First-principles data

Within r²SCAN+rVV10, a free-standing (111) film of 5 cation layers cut from polar orthorhombic (Pca21) ZrO2 (polar axis c, with 4 HF taken up on each face per 46 Å² cell) (remark: not checked against measurements) is found to have a polar displacement ratio u_mid/u_bulk (mid-film component along u_bulk) of 75 %, a mid-film cation–anion polar displacement (in-plane magnitude) of 0.221 Å and a cation off-centering with respect to the anion sublattice in the middle of the film, toward the positive face of 0.065 Å.
Within PBEsol (partly with r²SCAN force constants) + T-matrix and Boltzmann transport, Si on In's site in ZnInGaO4 (space group R3m) (ordered model, charge +1, no free-carrier scattering, averaged over directions) (remark: the same calculation in r2SCAN missed its lab check on dopants that give free carriers; the defect's scattering is probably a little low; the real, disordered material conducts heat much less well) is found to have a κph (T = 300 K, n_def = 1 × 10¹⁷ cm⁻³) of 23.2 W m⁻¹ K⁻¹, a lattice thermal conductivity (LTC) with 1 × 10^18 defects/cm^3 at T = 300 K of 23.2 W m⁻¹ K⁻¹, a phononic thermal conductivity at 300 K with 1 × 10¹⁹ defects per cubic centimetre of 22.9 W m⁻¹ K⁻¹, a lattice thermal conductivity at 300 K for a defect concentration of 1 × 10²⁰ cm⁻³ of 20.6 W m⁻¹ K⁻¹ and a κ_lat(300 K) at a defect concentration of 1×10²¹ cm⁻³ of 13.2 W m⁻¹ K⁻¹.
an unsupported (011) nanosheet comprising 4 cationic layers of orthorhombic Pca21-HfO2 (bulk P ∥ c, 1×2 cell, 1 × (O²⁻ addition at the +P face, O²⁻ removal at the −P face) per 74 Å² cell, ±P as cut) was studied in r²SCAN+rVV10 (remark: not checked against measurements; the film left that phase as it relaxed, and what it became depends on the search), where its average bond length d_avg in cation layer 1 counted from the face on the positive side of the polarization equals 2.080 Å, its average bond length d_avg in cation layer 2 counted from the face on the positive side of the polarization equals 2.111 Å, its average bond length d_avg in cation layer 3 counted from the face on the positive side of the polarization equals 2.104 Å and its average bond length d_avg in cation layer 4 counted from the face on the positive side of the polarization equals 2.057 Å.
Within r²SCAN+rVV10, the etch step (*O)SiF3 + HCl(g) → *OH + SiClF3(g) (HCl breaking the last Si-O back bond; once the site has reacted with 2 HF) on amorphous SiO2 surface with 4.1 OH nm⁻² (Si site with initial d(Si–F) = 1.57, 1.57, 1.57 Å and d(Si–O) = 1.59 Å, 1.45 nm² supercell) (remark: one patch of a glass that a learned potential made; one site of one small amorphous model; the surface is metastable, as it has a lower form) is found to have a change in zero-point energy from the adsorbed state to the transition state of 0.01 eV, a zero-point vibrational energy correction to the TS energy, with separated reactants as the zero of energy of 0.06 eV, a zero-point vibrational energy correction to the adsorption energy before reaction of 0.05 eV and a difference in zero-point vibrational energy between the separated products and the separated reactants of 0.09 eV.